Simulation summary

| Crystal | Symmetry | System | experiment | Functional | Result |
|---|---|---|---|---|---|
| Zn5SSe2Te2 | R3m, rhombohedral | - | - | TASK | calculated minimum direct energy gap 1.843 eV |
| GeC | P-6m2 | - | - | GFN1-xTB (tight binding) | calculated minimum direct energy gap 1.638 eV |
| ordered chalcopyrite zinc tin phosphide | - | +1.6% strain along [001], no Poisson relaxation | unstrained ZnSnP2 (I-42d): band gap = 1.66 eV | HSE06 | calculated minimum direct energy gap 1.554 eV; energy relative to the unstrained structure 2.064 meV/atom; stress along the uniaxial loading direction (positive for tension) 1.795 GPa |
| CaClI | C2/m | at 0.5 GPa | - | HSE06+D3 | calculated minimum direct energy gap 5.325 eV |
| In3AlAs4 | R3m, rhombohedral | uniaxial [11-20] strain of +2.4% | - | HSE06 | calculated minimum direct energy gap 0.673 eV; energy relative to the unstrained structure 4.088 meV/atom; stress along the uniaxial loading direction (positive for tension) 2.005 GPa |
| germanium(II) oxide | P213, cubic | - | - | HSE06 | calculated minimum direct energy gap 3.649 eV |
| KScSe2 | P-3m1, trigonal | - | - | vdW-DF3-opt1 | calculated minimum direct energy gap 1.756 eV |
| Ba2AgAuO4 | C2/m, monoclinic | - | - | PBE0+SOC | calculated minimum direct energy gap 3.006 eV |